DFT results

We ran r2SCAN+rVV10 on the reaction Si-O + HF → Si-F + H-O of one molecule with one Si-O bond in SiO₂ (amorphous, low density) (initial state with the molecule next to one 1.61 Å bond chosen for a low-lying TS, where the attacked Si has 4 O neighbors and the leaving O has 2 Si, at 125° to that bond) (remark: the glass is a bond-switching model) and found that its distance from the attacked Si to the leaving O is 1.63 Å, its distance from the attacked Si to the molecule's F is 3.36 Å, its distance from the molecule's F to the transferred H is 0.94 Å and its distance from the leaving O to the transferred H is 1.75 Å. When the reaction Si-O + HF → Si-F + H-O of one molecule with one Si-O bond in carbon-doped oxide (SiCOH) with two CH3 for every three Si (amorphous Si₂₇C₁₈O₄₅H₅₄ model) (in the final state of the reaction at Si in 4-fold O coordination, cleaving a typical 1.61 Å bond to O that linked 2 Si at an angle of 145°) is calculated with r2SCAN+rVV10 (remark: the glass is a bond-switching model), the distance from the attacked Si to the leaving O is 3.43 Å, the distance from the attacked Si to the molecule's F is 1.59 Å, the distance from the molecule's F to the transferred H is 2.62 Å and the distance from the leaving O to the transferred H is 0.97 Å. When the reaction Si-O + NH3 → Si-NH2 + H-O of one molecule with one Si-O bond in amorphous SiO_x (x = 1.75) in a supercell of composition Si₄₀O₇₀ (at one 1.63 Å bond picked as typical, with the attacked Si bonded to 3 O and 1 Si, and the leaving O to 2 Si at an angle of 144° to the bond, with the molecule beside it, before it reacts) is calculated with r2SCAN+rVV10 (remark: the glass is a bond-switching model), the distance from the attacked Si to the leaving O is 1.62 Å, the distance from the attacked Si to the molecule's N is 3.81 Å, the distance from the molecule's N to the transferred H is 1.02 Å and the distance from the leaving O to the transferred H is 4.21 Å. We ran r2SCAN+rVV10 on the reaction Si-O + HCl → Si-Cl + H-O of one molecule with one Si-O bond in Si₂N₂O (amorphous) (at one 1.63 Å bond picked for a low transition state and for a low product, with the attacked Si bonded to 3 O and 1 N, and the leaving O to 2 Si at an angle of 120° to the bond, with the molecule beside it, before it reacts) (remark: a learned potential made the glass) and found that its distance from the attacked Si to the leaving O is 1.62 Å, its distance from the attacked Si to the molecule's Cl is 3.28 Å, its distance from the molecule's Cl to the transferred H is 1.32 Å and its distance from the leaving O to the transferred H is 2.91 Å. When the reaction Si-O + H2O → Si-OH + H-O of one molecule with one Si-O bond in amorphous fluorinated silicon oxide (SiOF) with 7 at.% fluorine (simulation cell Si₃₆F₈O₆₈) (in the final state of the reaction at Si in 4-fold O coordination, cleaving a typical 1.63 Å bond to O that linked 2 Si at an angle of 130°) is calculated with r2SCAN+rVV10 (remark: the glass is a bond-switching model), the distance from the attacked Si to the leaving O is 2.89 Å, the distance from the attacked Si to the molecule's O is 1.62 Å, the distance from the molecule's O to the transferred H is 2.56 Å and the distance from the leaving O to the transferred H is 0.97 Å. When the reaction Si-O + HF → Si-F + H-O of one molecule with one Si-O bond in Hf₂Si₂O₅N₂ (amorphous) (at one 1.6 Å bond picked for a low transition state, with the attacked Si bonded to 3 O and 1 N, and the leaving O to 1 Si and 1 Hf at an angle of 137° to the bond, with the molecule beside it, before it reacts) is calculated with r2SCAN+rVV10 (remark: a learned potential made the glass; other bonds change too), the distance from the attacked Si to the leaving O is 1.64 Å, the distance from the attacked Si to the molecule's F is 2.87 Å, the distance from the molecule's F to the transferred H is 1.08 Å and the distance from the leaving O to the transferred H is 1.29 Å. When the reaction Si-O + H2O → Si-OH + H-O of one molecule with one Si-O bond in amorphous organosilica (SiCOH) with a quarter of its siloxane linkages replaced by Si-CH₂-Si (represented by Si₃₂C₁₆O₄₈H₃₂) (encounter complex before reaction at one typical 1.63 Å bond, first shell of attacked Si: 4 O, of departing O: 2 Si, angle at O 144°) is calculated with r2SCAN+rVV10 (remark: the glass is a bond-switching model), the distance from the attacked Si to the leaving O is 1.64 Å, the distance from the attacked Si to the molecule's O is 3.84 Å, the distance from the molecule's O to the transferred H is 0.97 Å and the distance from the leaving O to the transferred H is 2.00 Å. When the reaction Si-O + H2O → Si-OH + H-O of one molecule with one Si-O bond in amorphous Zn2SiO4 (at one 1.6 Å bond picked for a low transition state, with the attacked Si bonded to 4 O, and the leaving O to 1 Si and 1 Zn at an angle of 109° to the bond, in the product) is calculated with r2SCAN+rVV10 (remark: a learned potential made the glass; other bonds change too), the distance from the attacked Si to the leaving O is 2.91 Å, the distance from the attacked Si to the molecule's O is 1.66 Å, the distance from the molecule's O to the transferred H is 2.22 Å and the distance from the leaving O to the transferred H is 0.98 Å. When the reaction Si-O + NH3 → Si-NH2 + H-O of one molecule with one Si-O bond in SiOCN glass (H atomic fraction 11%, model stoichiometry Si₄₀O₄₀N₁₈C₁₀H₁₄) (at one 1.63 Å bond picked as typical, with the attacked Si bonded to 1 O, 2 N and 1 C, and the leaving O to 2 Si at an angle of 114° to the bond, with the molecule beside it, before it reacts) is calculated with r2SCAN+rVV10 (remark: the glass is a bond-switching model), the distance from the attacked Si to the leaving O is 1.64 Å, the distance from the attacked Si to the molecule's N is 4.60 Å, the distance from the molecule's N to the transferred H is 1.02 Å and the distance from the leaving O to the transferred H is 2.27 Å. When the reaction Si-O + NH3 → Si-NH2 + H-O of one molecule with one Si-O bond in amorphous SiOC (9 at.% C, no H, modeled as Si₄₂C₁₀O₆₄) (at one 1.68 Å bond picked for a low transition state and for a low product, with the attacked Si bonded to 3 O and 1 C, and the leaving O to 2 Si at an angle of 125° to the bond, in the product) is calculated with r2SCAN+rVV10 (remark: the glass is a bond-switching model), the distance from the attacked Si to the leaving O is 3.50 Å, the distance from the attacked Si to the molecule's N is 1.72 Å, the distance from the molecule's N to the transferred H is 1.63 Å and the distance from the leaving O to the transferred H is 1.00 Å. We ran r2SCAN+rVV10 on the reaction Si-O + H2O → Si-OH + H-O of one molecule with one Si-O bond in Si₂₂C₂₂O₃₃H₆₆ supercell representing low-k OSG (SiCOH) with one terminal methyl per Si (in the reaction product, for a 1.62 Å bond chosen as representative, where the Si under attack was bound to 3 O and 1 C and the departing O to 2 Si at 168° to the bond) (remark: the glass is a bond-switching model) and found that its distance from the attacked Si to the leaving O is 3.69 Å, its distance from the attacked Si to the molecule's O is 1.65 Å, its distance from the molecule's O to the transferred H is 1.76 Å and its distance from the leaving O to the transferred H is 0.98 Å. We ran r2SCAN+rVV10 on the reaction Si-O + HF → Si-F + H-O of one molecule with one Si-O bond in amorphous Si₂₈B₆P₄O₇₅ (BPSG, 3 B : 2 P : 14 Si) (TS structure for a 1.61 Å scissile bond chosen as representative, where the attacked silicon has 4 O ligands and the leaving oxygen binds 2 Si at 137° to the bond) (remark: the glass is a bond-switching model; the highest of 2 saddles) and found that its distance from the attacked Si to the leaving O is 2.00 Å, its distance from the attacked Si to the molecule's F is 1.66 Å, its distance from the molecule's F to the transferred H is 2.01 Å and its distance from the leaving O to the transferred H is 0.97 Å. We ran r2SCAN+rVV10 on the reaction Si-O + HBr → Si-Br + H-O of one molecule with one Si-O bond in Si₃₂P₄O₇₄ model of phosphosilicate glass with one phosphorus atom per eight silicon atoms (at the saddle point, for one site chosen for a low-lying TS (bond length 1.63 Å, attacked Si neighbors: 4 O, leaving O neighbors: 2 Si, Si–O–Si angle: 127°)) (remark: the glass is a bond-switching model) and found that its distance from the attacked Si to the leaving O is 1.78 Å, its distance from the attacked Si to the molecule's Br is 2.81 Å, its distance from the molecule's Br to the transferred H is 1.87 Å and its distance from the leaving O to the transferred H is 1.06 Å.